Hf2Zr2C3 (C2/m, #12) / DFT-r2SCAN / lightness in the CIE L*a*b* color space: 70 / colour parameter a*: 0.00 / b* coordinate in CIELAB colour space: 1 / C*: 1
V2MoCr3 (Cmmm, #65) / DFT-r2SCAN / lightness in the CIE L*a*b* color space: 81 / colour parameter a*: -2 / b* coordinate in CIELAB colour space: -1 / C*: 2
Ag3Te2 (Ibam, #72) / DFT-r2SCAN / lightness in the CIE L*a*b* color space: 61 / colour parameter a*: -5 / b* coordinate in CIELAB colour space: -13 / C*: 13
Ni2NbSn (P63/mmc) / DFT-r2SCAN / lightness in the CIE L*a*b* color space: 79 / colour parameter a*: 1 / b* coordinate in CIELAB colour space: 0.00 / C*: 2